InSbO4 (P21/c), O vacancy, site 4e at 0.17 0.17 0.37; HSE (remark: further charges may be stable); transition level above valence band (+2/0): 2.02 eV; transition level below conduction band (+2/0): 0.72 eV
2H-WSe2, Sn dopant on a W site, in the growth that favours it most; r2SCAN+rVV10 with HSE06 band edges; formation energy with Fermi level at valence band top (charge +2): 4.04 eV; formation energy with Fermi level at valence band top (charge +1): 3.56 eV; formation energy with Fermi level at valence band top (charge 0): 3.66 eV; formation energy with Fermi level at valence band top (charge -1): 4.21 eV; formation energy with Fermi level at valence band top (charge -2): 5.25 eV
R-Nb2O5 (C2/m, #12), Cl dopant on an O site, site 4i at 0.15 0 0.51; r2SCAN with HSE06 band edges (remark: further charges may be stable); unpaired electrons (charge +1): 0.00; unpaired electrons (charge 0): 1
CaHfTi2O7 (P-1), Nb on Hf's site, site 2i at 0.5 0.76 0.97; r2SCAN with HSE06 band edges; zero phonon line (hole capture at charge 0): 3.92 eV; relaxation energy (hole capture at charge 0): 0.49 eV; mean phonon energy (hole capture at charge 0): 83 meV; lower bound on the Huang Rhys factor (hole capture at charge 0): 5.9; classical barrier to nonradiative capture (hole capture at charge 0): 6.03 eV; emission peak if radiative (hole capture at charge 0): 3.43 eV
CuAlGeS4 (I-4, #82), Ga dopant on a Ge site; r2SCAN with HSE06 band edges (remark: further charges may be stable); emission width at 300 K (electron capture at charge 0): 0.25 eV
AgBi2InS5 (Cmc21), Bi on Ag's site; HSE; transition level above valence band (+2/-2): 1.48 eV; transition level below conduction band (+2/-2): 0.38 eV; transition level above valence band (-2/-4): 1.65 eV; transition level below conduction band (-2/-4): 0.21 eV
(11-20) CsNiCl3 surface (P6_3/mmc, #194), terminated by half a plane of CsNiCl, with Cl beneath, from the bulk band edges; r2SCAN+U+rVV10; ionization potential: 6.2 eV
cristobalite-type BAsO4, missing B atom; r2SCAN with HSE06 band edges (remark: further charges may be stable); zero phonon line (electron capture at charge 0): 3.67 eV; relaxation energy (electron capture at charge 0): 1.65 eV; mean phonon energy (electron capture at charge 0): 77 meV; classical barrier to nonradiative capture (electron capture at charge 0): 0.63 eV; emission peak if radiative (electron capture at charge 0): 2.03 eV; emission width at 300 K (electron capture at charge 0): 0.88 eV
NdSF (P4/nmm, #129), Nd self-interstitial, in the growth that favours it most; r2SCAN with HSE06 band edges (remark: further charges may be stable); formation energy with Fermi level in mid gap: 3.08 eV
AgZnPO4 (P21/c), interstitial H; HSE; transition level above valence band (+1/-1): 2.90 eV; transition level below conduction band (+1/-1): 0.70 eV
Sr2O(CN2) (R-3m), S on N's site, in the growth that favours it most; r2SCAN with HSE06 band edges (remark: further charges may be stable); formation energy with Fermi level at valence band top (charge +1): 1.56 eV; formation energy with Fermi level at valence band top (charge 0): 4.48 eV; formation energy with Fermi level at valence band top (charge -1): 7.18 eV
orthorhombic Zr3N4, O dopant on a N site, site 4c at 0.01 0.25 0.77; HSE (remark: further charges may be stable); transition level above valence band (+1/0): 1.98 eV; transition level below conduction band (+1/0): 0.00 eV
baddeleyite (ZrO2), F in an interstitial position next to a Hf dopant on a Zr site; HSE (remark: Hf_Zr–F_i(+1) can rearrange into a lower defect; Hf_Zr–F_i can rearrange into a lower defect; shallow levels aren't counted); highest stable charge: 1 e
CsNiI3 (P63/mmc), (10-11) surface, ending in half a plane of I over Ni, from the bulk band edges; r2SCAN+U+rVV10; electron affinity: 4.7 eV
Lu3ScO6 (R-3), Cr on Sc's site, site 3a at 0 0 0, in the growth that favours it most; r2SCAN with HSE06 band edges (remark: Its formation energy is below zero at every Fermi level, so either the crystal takes up this defect in bulk, or a competing phase that would limit it isn't listed); formation energy with Fermi level in mid gap: -0.22 eV
211 MAX phase Ti2AlC, Ta in dilute solid solution; r²SCAN (remark: it replaces Ti; with a chemical potential of -0.66 eV for the replaced atom); heat of solution from its element: -0.49 eV
ordered AgAlSe1.5S0.5 (C2, #5), missing Al atom; r2SCAN with HSE06 band edges; unpaired electrons (charge +3): 0.00; unpaired electrons (charge +2): 1; unpaired electrons (charge +1): 0.00; unpaired electrons (charge 0): 1; unpaired electrons (charge -1): 0.00; unpaired electrons (charge -2): 1
γ-Ge3N4, N self-interstitial; r2SCAN with HSE06 band edges (remark: further charges may be stable); unpaired electrons (charge +3): 0.00; unpaired electrons (charge +2): 1; unpaired electrons (charge +1): 0.00; unpaired electrons (charge 0): 1; unpaired electrons (charge -1): 0.00
Tb3CuSiSe7 (P6_3, #173), Mg dopant on a Cu site, in the growth that favours it most; r2SCAN with HSE06 band edges; formation energy with Fermi level in mid gap: 0.79 eV
(001) gamma-MnO2 surface (C2/m, #12), O-terminated, with O and Mn beneath, from the bulk band edges; r2SCAN+U; electron affinity: 6.7 eV [expt.: MnO2 (β, P42/mnm): electron affinity = 5.29 eV (pyrolytic, high vacuum after heat treatment)]
(10-11) ScAlTeO6 surface (P-31c, #163), terminated by half a plane of ScO2, with Al beneath; r²SCAN; filled surface states above valence top: 0.44 eV; empty surface states below conduction bottom: 0.24 eV; tensile surface stress averaged over directions: -0.3 N/m
Ga2O3, diffusion of interstitial F, β-phase, +1 charge state; RPA+ on HSE06's orbitals (remark: The lowest form's or the saddle's largest moves, in the smaller cell and then in HSE06, add up to over 0.8 Å, so HSE06's value is less sure; At the highest saddle the closed shell isn't the lowest electronic state; In earlier runs, with structures that HSE06 relaxed itself, its barrier was 1.94 eV, so r2SCAN's may not suit this or the later methods; this method missed its lab check); migration barrier (along [0 1 0]): 1.42 eV
Co0.25Mg0.75CrO4 (Cmcm, #63), chemically disordered alloy; r2SCAN+U; mean sizes of spin moments in atomic spheres (Co): 2.58 μB
(010) NiMoO4 surface (Cmcm, #63), terminated by 2 O, with Mo beneath, from the bulk band edges; r2SCAN+U; electron affinity: 5.5 eV